{"formula": "BaMoO₃ (100) (Pm3̄m) on a Ge (100) (Fd3̄m) substrate, fit 3", "xc": "r2SCAN+rVV10", "minimum interfacial distance [angstrom]": 2.50, "dipole potential step across the interface [eV]": -1.31}
{"formula": "Ta (110) (Im3̄m) on a CaB₂O₄ (101) (Pbcn) substrate", "xc": "r2SCAN+rVV10", "minimum interfacial distance [angstrom]": 2.01, "dipole potential step across the interface [eV]": 1.72}